First-principles data

Within GGA-PBEsol, the point defect Ga<sub>Ru</sub> in RuAl (ruthenium monoaluminide) (space group Pm-3m) (remark: not checked against measurements) is found to have a defect formation energy relative to the lowest-energy Ga site at the Ru-rich limit where a native defect becomes spontaneous of 1.88 eV, a defect formation energy relative to the lowest-energy Ga site at the Al-rich limit where a native defect becomes spontaneous of 0.00 eV and an E<sub>f</sub> − E<sub>f</sub>,min for Ga sites at mid-range chemical potentials of 0.75 eV.